## LiPt2Be2 (space group I4/mmm)
r²SCAN results
atomic volume: 13.9 Å³/atom

## AlCdSiAs₃ (space group I4̄2d)
HSEsol results
net magnetic moment μ: 0.00 μ_B/atom

## RuGd₂N₃ (space group Immm)
r²SCAN results
enthalpy of formation: -1.17 eV/atom

## ordered ZnZr₀.₈₇₅Ti₀.₁₂₅N₂ (space group Pm)
r²SCAN results
max. thickness-shear k²: 24.2 %
highest e31,f of a substrate-clamped film: 2.09 C/m2
largest ratio of the squared effective piezoelectric coefficient e31,f to the absolute permittivity: 24.4 GPa

## α-Ti₃SiC₂
r²SCAN results
enthalpy of formation: -0.93 eV/atom

## K₄TeAt₂ (space group I4/mmm)
r²SCAN results
atomic volume: 45.4 Å³/atom

## KGa3Al2SnP6 (space group P3m1), temperature: 300
Boltzmann equation in PET-MAD, on a structure that the potential relaxed and DFT didn't results
mean phonon thermal conductivity κ_ph at 300 K from the Peierls-Boltzmann equation with a learned interatomic potential: 13.40 W/m-K
κ_ph at 300 K along the most thermally conductive direction, from the BTE using a machine learning potential (MLP): 18.57 W/m-K
κ_L along the lowest-κ direction at 300 K (MLIP, BTE): 3.06 W/m-K
MLIP-based Boltzmann-transport lattice thermal conductivity anisotropy (highest/lowest direction) at 300 K: 6.07
directionally averaged lattice thermal conductivity κ_L of the isotopically pure crystal at 300 K from the phonon BTE with an ML potential: 14.08 W/m-K
mode-averaged relative phonon linewidth ⟨Γ/ω⟩ (MLFF + BTE, 300 K): 0.55 %

## CaPo (space group Fm3̄m)
r2SCAN+rVV10 results
enthalpy of formation: -1.63 eV/atom

## Sb₂S₅ (space group Ama2)
r2SCAN+rVV10 results
shear elastic modulus: 7 GPa
E: 17 GPa

## V₄GaN₃ (space group P6̄m2)
LDA results
enthalpy of formation: -1.26 eV/atom

## RbCaI3 (space group Pnma)
r2SCAN+rVV10 results
shear elastic modulus: 9 GPa
E: 22 GPa

## ordered Mg₀.₅Zn₀.₅Hf₀.₅Ti₀.₅Al₂ (space group Pmm2)
r²SCAN results
energy above the convex hull of competing phases: 49 meV atom⁻¹
electronic DOS g(E_F): 0.29 per eV per atom

## BiZn(OH)Te₂·5H₂O (space group Cm)
HSE06 results
computed E_g: 1.59 eV

## Pt₂Pd₃K₄Cs₆C₁₀ (space group C2/m)
r²SCAN results
enthalpy of formation: -0.10 eV/atom

## MoNb₄Ti₂Hf (space group R3̄m), (011̄5) surface plane
r²SCAN results
γ_surf: 2.27 J m-2

## AuAg₄Cu₃Li₁₆Sb₈ (space group P4̄m2)
r2SCAN+rVV10 results
shear elastic modulus: 30 GPa
E: 77 GPa